Simulation summary

formula; space group; system; method; remark; result
NOBF4; P2_12_12_1, #19; -; r2SCAN+D3; -; atomic volume 11 Å³ per atom
V3B8; Fmmm, #69; spin-orbit: if heavy; isotropic Eliashberg theory in r2SCAN; -; Tc (isotropic Migdal–Eliashberg) 0.2 K
In3Na2Ge3; P6_3cm, #185; -; DFT (r2SCAN); -; heat of formation -0.1 eV atom⁻¹
TcRaO3; R-3m, #166; -; DFT (r2SCAN); -; "D_calc 8.38 g/cc; E_hull (compound itself excluded from the hull) 6 meV/atom; cohesive energy (E_coh) 5.58 eV atom⁻¹"
Hf4Nb2O13; Ima2; -; r2SCAN with the gap of HSE06, with independent particles; -; "highest principal refractive index n_max (λ → ∞) 2.32; single-oscillator energy E0 8.4 eV"
(100)-oriented AgTiO5As surface; Pna2_1, #33; -; r2SCAN+rVV10; -; γ_surf 0.9 J/m²
Cu3Pd; I4/mmm, #139; spin-orbit: if heavy; DFT (r2SCAN); -; "r2SCAN electron-phonon resistivity at 300 K in the lowest-resistivity direction, including any SOC correction 3.54 micro-ohm cm; resistivity anisotropy ρ_max/ρ_min (r2SCAN, with any spin-orbit correction) 1.06; Ziman resistivity ρe-ph at T = 77 K (r²SCAN plus SOC correction, if any) 0.56 micro-ohm cm; (1/ρ)(dρ/dT) of the phonon-limited resistivity at 300 K in r2SCAN with any SOC correction 0.362 % per K; Drude relaxation time at 300 K (r2SCAN, with any spin-orbit correction) 39.1 fs; ωp (r2SCAN + SOC correction, if any) 5.89 eV"
Cs2Ge2Te5; P213; (201) surface; r2SCAN+rVV10; perhaps lowered by a distortion; γ_surf 0.2 J/m²